Simulation summary

polar o-ZrO$_2$ with 6.25% of the cations replaced by Sr and 3.12% of the O sites left vacant as compensation, (001) film with ε$_{xx}$ = ε$_{yy}$ = +2% in the film plane, one Zr$_{30}$Sr$_2$O$_{62}$ SQS supercell, homogeneous reversal via space group Pbcm, O atoms traversing the cation planes by r2SCAN+rVV10 => mean anion displacement between the two polarization states, relative to the cations 0.727 angstrom, effective charge of an anion over its travel -2.05 e
polar orthorhombic (Pca21) HfO2 with S on 6.25% of the anion sites, stress-free, Hf32O60S4 cell, uniform polarization reversal with oxygen crossing the cation planes, through Pbcm by r2SCAN+rVV10 => mean anion displacement between the two polarization states, relative to the cations 0.561 angstrom, effective charge of an anion over its travel -2.08 e
ZrO$_2$ in the polar orthorhombic (Pca2₁) phase with anion-site N (3.12%) and compensating vacancies on 1.56% of the O sites, (111) film strained 0% biaxially, Zr$_{32}$O$_{61}$N$_2$ model cell, uniform switching in which each polar layer turns spacer and each spacer turns polar by r2SCAN+rVV10 => mean anion displacement between the two polarization states, relative to the cations 0.548 angstrom, effective charge of an anion over its travel -2.00 e
Pca2₁ ZrO$_2$ with an uncompensated oxygen-vacancy concentration of 3.12% of the O sublattice, (111) film strained 0% biaxially, Zr$_{32}$O$_{62}$ model cell, uniform switching in which each polar layer turns spacer and each spacer turns polar by r2SCAN+rVV10 => mean anion displacement between the two polarization states, relative to the cations 0.587 angstrom, effective charge of an anion over its travel -2.04 e
Pca2₁ HfO$_2$ with an uncompensated oxygen-vacancy concentration of 3.12% of the O sublattice, (001) film, -2% biaxial strain, Hf$_{32}$O$_{62}$ supercell, uniform switching with O crossing the cation planes via Pbcm by r2SCAN+rVV10 => mean anion displacement between the two polarization states, relative to the cations 0.689 angstrom, effective charge of an anion over its travel -1.99 e
polar orthorhombic (Pca21) ZrO$_2$ with Ga on 3.12% of the cation sites and V on 3.12% of the cation sites, fully relaxed, one Zr$_{30}$GaVO$_{64}$ SQS, uniform shift-across (SA) switching path through Pbcm, O passing through the cation planes by r2SCAN+rVV10 => mean anion displacement between the two polarization states, relative to the cations 0.773 angstrom, effective charge of an anion over its travel -2.03 e
polar o-HfO$_2$ with 6.25% of the cations replaced by Gd and 1.56% of the O sites left vacant as compensation, (001) film with ε$_{xx}$ = ε$_{yy}$ = -2% in the film plane, one Hf$_{30}$Gd$_2$O$_{63}$ SQS supercell, homogeneous reversal via space group Pbcm, O atoms traversing the cation planes by r2SCAN+rVV10 => mean anion displacement between the two polarization states, relative to the cations 0.692 angstrom, effective charge of an anion over its travel -1.98 e
wurtzite AlN with In on 4.17% of the cation sites and La on 4.17% of the cation sites, stress-free, one quasi-random Al44In2La2N48 cell, uniform polarization reversal through the layered hexagonal structure by r2SCAN+rVV10 => mean anion displacement between the two polarization states, relative to the cations 1.194 angstrom, effective charge of an anion over its travel -2.97 e
polar orthorhombic (Pca21) Hf0.5Zr0.5O2 with Sc on 6.25% of the cation sites and Cl on 3.12% of the anion sites, stress-free, one quasi-random Hf15Zr15Sc2O62Cl2 cell, uniform polarization reversal with the polar and spacer layers swapping roles by r2SCAN+rVV10 => mean anion displacement between the two polarization states, relative to the cations 0.539 angstrom, effective charge of an anion over its travel -1.90 e
w-ZnO with Li at 4.17% of the metal sites and charge-balancing vacancies at 2.08% of the O sites, cell relaxed to zero stress, single Zn$_{46}$Li$_2$O$_{47}$ SQS, all units switched together via the layered hexagonal phase by r2SCAN+rVV10 => mean anion displacement between the two polarization states, relative to the cations 1.242 angstrom, effective charge of an anion over its travel -1.99 e
polar o-HfO$_2$ with 6.25% of the cations replaced by Ca and 3.12% of the O sites left vacant as compensation, (001) layer under equibiaxial strain of 0%, one Hf$_{30}$Ca$_2$O$_{62}$ special quasi-random cell, domain-wall-free switching with interchange of spacer and polar sublayers by r2SCAN+rVV10 => mean anion displacement between the two polarization states, relative to the cations 0.517 angstrom, effective charge of an anion over its travel -1.96 e
polar orthorhombic (Pca21) ZrO$_2$ with Ca on 6.25% of the cation sites and Nb on 12.5% of the cation sites, fully relaxed, one Zr$_{26}$Nb$_4$Ca$_2$O$_{64}$ SQS, uniform shift-across (SA) switching path through Pbcm, O passing through the cation planes by r2SCAN+rVV10 => mean anion displacement between the two polarization states, relative to the cations 0.718 angstrom, effective charge of an anion over its travel -2.02 e
polar orthorhombic (Pca21) HfO$_2$ with Ca on 6.25% of the cation sites and Ta on 12.5% of the cation sites, mechanically free, single SQS configuration Hf$_{26}$Ta$_4$Ca$_2$O$_{64}$, uniform polarization flip, spacer layers turn polar and polar layers turn into spacers by r2SCAN+rVV10 => mean anion displacement between the two polarization states, relative to the cations 0.566 angstrom, effective charge of an anion over its travel -1.96 e
polar orthorhombic (Pca21) Hf$_{0.5}$Zr$_{0.5}$O$_2$ with Sc on 3.12% of the cation sites and F on 1.56% of the anion sites, fully relaxed, one Zr$_{16}$Hf$_{15}$ScO$_{63}$F SQS, uniform shift-across (SA) switching path through Pbcm, O passing through the cation planes by r2SCAN+rVV10 => mean anion displacement between the two polarization states, relative to the cations 0.695 angstrom, effective charge of an anion over its travel -2.00 e
polar orthorhombic (Pca21) Hf0.5Zr0.5O2 with Zn on 3.12% of the cation sites and compensating vacancies on 1.56% of the O sites, (001) film at 0% biaxial strain, one quasi-random Zr16Hf15ZnO63 cell, uniform polarization reversal through the tetragonal structure by r2SCAN+rVV10 => mean anion displacement between the two polarization states, relative to the cations 0.536 angstrom, effective charge of an anion over its travel -1.96 e
polar o-HfO$_2$ with 3.12% of the cations replaced by Be and 1.56% of the O sites left vacant as compensation, (111) film with ε$_{xx}$ = ε$_{yy}$ = +2% in the film plane, one Hf$_{31}$BeO$_{63}$ SQS supercell, homogeneous reversal via space group Pbcm, O atoms traversing the cation planes by r2SCAN+rVV10 => mean anion displacement between the two polarization states, relative to the cations 0.796 angstrom, effective charge of an anion over its travel -2.04 e
polar Pca2₁ phase of ZrO$_2$ with 6.25 cat.% Sn, (111) film with ε$_{xx}$ = ε$_{yy}$ = 0% in the film plane, one Zr$_{30}$Sn$_2$O$_{64}$ SQS supercell, homogeneous reversal via space group Pbcm, O atoms traversing the cation planes by r2SCAN+rVV10 => mean anion displacement between the two polarization states, relative to the cations 0.713 angstrom, effective charge of an anion over its travel -2.03 e
polar orthorhombic (Pca21) ZrO$_2$ with La on 6.25% of the cation sites and H on 3.12% of the anion sites, fully relaxed, one Zr$_{30}$La$_2$O$_{62}$H$_2$ SQS, uniform shift-across (SA) switching path through Pbcm, O passing through the cation planes by r2SCAN+rVV10 => mean anion displacement between the two polarization states, relative to the cations 0.721 angstrom, effective charge of an anion over its travel -1.95 e
polar o-HfO$_2$ with 12.5% of the cations replaced by Al and 3.12% of the O sites left vacant as compensation, (111) layer under equibiaxial strain of -2%, one Hf$_{28}$Al$_4$O$_{62}$ special quasi-random cell, domain-wall-free polarization reversal through the tetragonal phase by r2SCAN+rVV10 (remark: a more distorted form of the stress-free polar phase is lower; the tetragonal structure is distorted) => mean anion displacement between the two polarization states, relative to the cations 0.440 angstrom, effective charge of an anion over its travel -1.94 e
polar orthorhombic (Pca21) ZrO$_2$ with Nb on 6.25% of the cation sites and N on 3.12% of the anion sites, no applied stress, one quasirandom Zr$_{30}$Nb$_2$O$_{62}$N$_2$ supercell, single-domain homogeneous reversal by way of the T phase (P4_2/nmc) by r2SCAN+rVV10 => mean anion displacement between the two polarization states, relative to the cations 0.566 angstrom, effective charge of an anion over its travel -1.97 e
polar orthorhombic (Pca21) ZrO$_2$ with Ca on 6.25% of the cation sites and Ta on 12.5% of the cation sites, mechanically free, single SQS configuration Zr$_{26}$Ta$_4$Ca$_2$O$_{64}$, uniform polarization flip, spacer layers turn polar and polar layers turn into spacers by r2SCAN+rVV10 => mean anion displacement between the two polarization states, relative to the cations 0.552 angstrom, effective charge of an anion over its travel -1.98 e
polar orthorhombic (Pca21) Hf0.5Zr0.5O2 with Er on 6.25% of the cation sites and compensating vacancies on 1.56% of the O sites, (111) film at -2% biaxial strain, one quasi-random Hf15Zr15Er2O63 cell, uniform polarization reversal with oxygen crossing the cation planes, through Pbcm by r2SCAN+rVV10 => mean anion displacement between the two polarization states, relative to the cations 0.680 angstrom, effective charge of an anion over its travel -2.02 e
Pca2₁ Hf$_{0.5}$Zr$_{0.5}$O$_2$ with an uncompensated oxygen-vacancy concentration of 3.12% of the O sublattice, (001) layer under equibiaxial strain of -2%, one Hf$_{16}$Zr$_{16}$O$_{62}$ special quasi-random cell, domain-wall-free polarization reversal through the tetragonal phase by r2SCAN+rVV10 => mean anion displacement between the two polarization states, relative to the cations 0.633 angstrom, effective charge of an anion over its travel -2.04 e
wurtzite AlN with 8.33% Zn and 8.33% Ti on the cation sublattice, (0001) layer under equibiaxial strain of -2%, one Al$_{40}$Zn$_4$Ti$_4$N$_{48}$ special quasi-random cell, domain-wall-free polarity inversion through the h-BN-like layered structure by r2SCAN+rVV10 => mean anion displacement between the two polarization states, relative to the cations 1.241 angstrom, effective charge of an anion over its travel -2.93 e
polar orthorhombic (Pca21) HfO$_2$ with Ca on 3.12% of the cation sites and W on 3.12% of the cation sites, fully relaxed, one Hf$_{30}$CaWO$_{64}$ SQS, uniform shift-across (SA) switching path through Pbcm, O passing through the cation planes by r2SCAN+rVV10 => mean anion displacement between the two polarization states, relative to the cations 0.694 angstrom, effective charge of an anion over its travel -2.04 e
wurtzite AlN with 8.33% Sr and 8.33% Si on the cation sublattice, cell relaxed to zero stress, single Al$_{40}$Sr$_4$Si$_4$N$_{48}$ SQS, all units switched together via the layered hexagonal phase by r2SCAN+rVV10 => mean anion displacement between the two polarization states, relative to the cations 1.208 angstrom, effective charge of an anion over its travel -2.97 e
polar o-HfO$_2$ with 6.25% of the cations replaced by Mg and 3.12% of the O sites left vacant as compensation, (111) layer under equibiaxial strain of +2%, one Hf$_{30}$Mg$_2$O$_{62}$ special quasi-random cell, domain-wall-free switching with interchange of spacer and polar sublayers by r2SCAN+rVV10 => mean anion displacement between the two polarization states, relative to the cations 0.466 angstrom, effective charge of an anion over its travel -1.96 e
polar Pca2₁ phase of HfO$_2$ with 12.5 cat.% Ti, (001) layer under equibiaxial strain of 0%, one Hf$_{28}$Ti$_4$O$_{64}$ special quasi-random cell, domain-wall-free polarization reversal through the tetragonal phase by r2SCAN+rVV10 => mean anion displacement between the two polarization states, relative to the cations 0.564 angstrom, effective charge of an anion over its travel -1.96 e
polar orthorhombic (Pca21) HfO2 with Sr on 6.25% of the cation sites and compensating vacancies on 3.12% of the O sites, (001) film at -2% biaxial strain, one quasi-random Hf30Sr2O62 cell, uniform polarization reversal through the tetragonal structure by r2SCAN+rVV10 (remark: the tetragonal structure is distorted) => mean anion displacement between the two polarization states, relative to the cations 0.474 angstrom, effective charge of an anion over its travel -2.03 e
polar orthorhombic (Pca21) HfO$_2$ with Al on 6.25% of the cation sites and Nb on 6.25% of the cation sites, (001) layer under equibiaxial strain of 0%, one Hf$_{28}$Al$_2$Nb$_2$O$_{64}$ special quasi-random cell, domain-wall-free polarization reversal through the tetragonal phase by r2SCAN+rVV10 (remark: the tetragonal structure is distorted) => mean anion displacement between the two polarization states, relative to the cations 0.514 angstrom, effective charge of an anion over its travel -1.96 e
wz-ZnO with a cation-site Be concentration of 8.33%, (0001) layer under equibiaxial strain of -2%, one Zn$_{44}$Be$_4$O$_{48}$ special quasi-random cell, domain-wall-free polarity inversion through the h-BN-like layered structure by r2SCAN+rVV10 => mean anion displacement between the two polarization states, relative to the cations 1.362 angstrom, effective charge of an anion over its travel -1.95 e